[r²SCAN] Fe1 Pb1 Sn1 [Ima2, No. 46], antiferromagnetic order between adjacent (001) planes: net spin moment = 0.00 μB/atom
[HSE] gupeiite (triiron silicide): net spin moment = 2.04 μB/atom [experiment: saturation moment per atom 1.15 μB (D0_3, polycrystal, 300 K, MPMS magnetometry)]
[HSE] Mn2MoN [R3m]: net spin moment = 1.27 μB/atom
[GGA-PBEsol] Co2Ni3Pt5Cu6 [P1], P1 order with 59% unlike pairs: net spin moment = 0.36 μB/atom
[WC] ordered VTa0.5Nb0.5O4 [Pnc2, No. 30], at p = 12 GPa: net spin moment = 0.33 μB/atom
[BEEF-vdW] B1 Pt6 Ti2 [Fm-3m, No. 225]: net spin moment = 0.31 μB/atom
[r²SCAN] BaMoSe3 [P63/mmc], at 3 GPa: net spin moment = 0.28 μB/atom
[HSE] Al3 Cu2 Eu1 [P6/mmm, No. 191]: net spin moment = 1.18 μB/atom
[GGA-PBEsol] Mo1 Rb4 S4 [P-43m, No. 215]: net spin moment = 0.22 μB/atom
[mTASK] As1 C2 Ga1 Mn4 [P-6m2, No. 187]: net spin moment = 1.41 μB/atom
[GGA-PBEsol] Au2 V1 [Cmcm, No. 63], +1.2% biaxial strain parallel to (010): net spin moment = 0.00 μB/atom
[HISS] Co2 F8 Ni1 Sr1 [P2/m, No. 10] (remark: not the ground state): net spin moment = 0.67 μB/atom
[LDA] Fe5 Ta4 Ti1 [P4/mmm, No. 123]: net spin moment = 0.35 μB/atom
[GGA-PBEsol] cobalt titanium trioxide [Pnma, No. 62], constrained to the MnTiO3 lattice: net spin moment = 0.60 μB/atom
[HISS] cesium tetrabromomanganate [I4/mmm, No. 139] (remark: not the ground state): net spin moment = 0.71 μB/atom
[HISS] Cr1 F6 Pt1 [P-1, No. 2], antiferromagnetic order between adjacent (010) planes: net spin moment = 0.00 μB/atom
[PBEsol+SOC] Cd2 Co1 Mn1 [P4/mmm, No. 123]: net spin moment = 1.22 μB/atom
[PBEsol+SOC] SmCuO3 [Pm-3m]: net spin moment = 0.97 μB/atom
[GGA-PBEsol] Co3 Ni1 Pt1 [R3m, No. 160], uniaxial strain ε = -0.75% along [010]: net spin moment = 1.22 μB/atom
[HSE] wolframite-type nickel(II) molybdate: net spin moment = 0.33 μB/atom
[HSE] Cl4 Mo1 O1 Tl1 [C2, No. 5], +3% [001] uniaxial strain, lateral dimensions fixed: net spin moment = 0.14 μB/atom
[WC] AgCrTeF2 [P4/mmm], spins parallel: net spin moment = 0.66 μB/atom
[r²SCAN] Cu3 V1 [P6_3/mmc, No. 194] (remark: not the ground state): net spin moment = 0.63 μB/atom
[r2SCAN-L] Co2 Ni3 Pt5 [C2/m, No. 12], -0.8% biaxial strain parallel to (001): net spin moment = 0.80 μB/atom